At the r2SCAN level, TiV5C3 (C2/m, #12) shows a mean interband ε2 from 800 to 2500 nm of 35.
At the r2SCAN level, BaSr3Ni (Pm-3m, #221) shows a mean interband ε2 from 800 to 2500 nm of 22.
At the r2SCAN level, V4C3As (P63/mmc) shows a mean interband ε2 from 800 to 2500 nm of 56.
At the r2SCAN level, Sc6WTe2 (P-62m, #189) shows a mean interband ε2 from 800 to 2500 nm of 30.